[DFT-HSE06] near-interface B–H complex (B on the Si site) in Si3N4/Si(001), d_int = 9.3 Å (in Si, from interface #1) (remark: one site in one model; shallow levels aren't counted): stable charge across the gap of Si = 0.00 e
[DFT-HSE06] substitutional C_Si near the interface of Si4O5N2 with an Si(001) substrate, site in the amorphous Si4O5N2 film, 1.5 Å off interface 2, bonds to 1 nitrogen and 3 oxygen (remark: one site in one model; shallow levels aren't counted): stable charge across the gap of Si = 0.00 e
[TASK] O interstitial near the SiO2/Si(001) interface (model 2), 2.4 Å into the Si from interface 1, bonded to 2 Si at charge 0 (remark: one site in one model; shallow levels aren't counted): stable charge across the gap of Si = 0.00 e
[DFT-r2SCAN] silicon vacancy (V_Si) in the vicinity of the Si(001)-HfSiO4 interface, 3.1 Å into the silicon from its upper (001) interface with HfSiO4 (interface 1) (remark: one site in one model; shallow levels aren't counted; includes a wider rearrangement of the stack; the defect moves or rebonds away from this site): stable charge across the gap of Si = 0.00 e
[HISS] O vacancy near the interface of Hf0.5Zr0.5O2 on SiO2 on Si(001), lower Si(001) face, interface 4 with a-SiO2, site 1.3 Å into the SiO2, bonded to 2 Si (remark: one site in one model; shallow levels aren't counted): stable charge across the gap of Si = 0.00 e
[TASK] O interstitial near the Si(001) interface with Al2O3, 0.6 Å into the Si from interface 2, the lower (001) face of Si against Al2O3, bonded to 2 Si at charge 0, bonded to 2 Al at charge -2 (remark: one site in one model; shallow levels aren't counted): stable charge across the gap of Si = 0.00 e
[DFT-r2SCAN] Si dangling-bond site (backing atoms Si, Si, O) with incorporated bromine in the vicinity of the interface of HfO2 with (001)-oriented Si, 0.5 Å into the silicon from its upper (001) interface with HfO2 (interface 1) (remark: one site in one model; shallow levels aren't counted; a lower structure may be missing; the passivant also bonds to other atoms): stable charge across the gap of Si = 0.00 e